r2SCAN+rVV10 shifted to the HSE06 gap predicts that Tl<sub>3</sub>UGe<sub>2</sub>Se<sub>6</sub> (C2/m) has a RI at 589 nm (close to the ab-plane normal) of 3.97, an index of refraction for b-polarized light (589 nm) of 4.11 and a refractive index for 589 nm light polarised at an angle of 9° to the a-axis of 4.28.

r2SCAN shifted to the HSE06 gap predicts that Sr<sub>2</sub>NbN<sub>3</sub> (Cmc2<sub>1</sub>) has a n<sub>a</sub>(589 nm) of 2.45, an index of refraction for b-polarized light (589 nm) of 2.38 and an index of refraction for c-polarized light (589 nm) of 2.35.

r2SCAN+U+rVV10 shifted to the HSE06 gap predicts that MnVI<sub>4</sub> (P2/m) has an index of refraction for c-polarized light (589 nm) of 2.21, an index of refraction for b-polarized light (589 nm) of 2.29 and a n<sub>a</sub>(589 nm) of 2.29.

r2SCAN+rVV10 shifted to the HSE06 gap gives ZnHSe (C2/m) an index of refraction at 589 nm for light polarized perpendicular to the ab-plane of 2.14, an index of refraction for b-polarized light (589 nm) of 2.32 and a refractive index for 589 nm light polarised at an angle of 3° to the a-axis of 2.34.

r2SCAN+rVV10 shifted to the HSE06 gap gives K<sub>3</sub>Ac<sub>2</sub>ScS<sub>6</sub> (C2/m) an index of refraction at 589 nm for light polarized perpendicular to the ab-plane of 2.14, an index of refraction for b-polarized light (589 nm) of 2.27 and a n<sub>a</sub>(589 nm) of 2.28.

r2SCAN shifted to the HSE06 gap gives NaBa<sub>2</sub>ReN<sub>4</sub> (P2<sub>1</sub>/m) an index of refraction for b-polarized light (589 nm) of 2.35, a principal index of refraction at λ = 589 nm with vibration direction 24° from c of 2.39 and a refractive index for 589 nm light polarised at an angle of 11° to the a-axis of 2.44.

r2SCAN shifted to the HSE06 gap predicts that Eu<sub>3</sub>RuO<sub>7</sub> (Cmcm) has a n<sub>a</sub>(589 nm) of 2.78, an index of refraction for b-polarized light (589 nm) of 2.72 and an index of refraction for c-polarized light (589 nm) of 2.64.

r2SCAN+rVV10 shifted to the HSE06 gap gives C<sub>12</sub>H<sub>14</sub>AgF<sub>6</sub>N<sub>6</sub>Sb (C2/c) a refractive index for 589 nm light polarised at an angle of 26° to the a-axis of 1.65, an index of refraction for b-polarized light (589 nm) of 1.85 and a principal index of refraction at λ = 589 nm with vibration direction 43° from c of 1.95.

r2SCAN shifted to the HSE06 gap+SOC gives NaPbScCl<sub>6</sub> (P-31c) a RI at 589 nm (polarization ⊥ c) of 1.94 and an index of refraction for c-polarized light (589 nm) of 1.85.

r2SCAN shifted to the HSE06 gap predicts that SrTiH<sub>5</sub> (Pnma) has a n<sub>a</sub>(589 nm) of 4.91, an index of refraction for b-polarized light (589 nm) of 2.50 and an index of refraction for c-polarized light (589 nm) of 2.41.

r2SCAN shifted to the HSE06 gap gives RaLa<sub>2</sub>CoS<sub>5</sub> (I4/mcm) a RI at 589 nm (polarization ⊥ c) of 2.59 and an index of refraction for c-polarized light (589 nm) of 2.67.

r2SCAN+rVV10 shifted to the HSE06 gap gives Ba<sub>2</sub>YAg<sub>5</sub>Se<sub>6</sub> (C2/m) a refractive index for 589 nm light polarised at an angle of 25° to the a-axis of 2.94, an index of refraction for b-polarized light (589 nm) of 2.96 and a principal index of refraction at λ = 589 nm with vibration direction 29° from c of 3.01.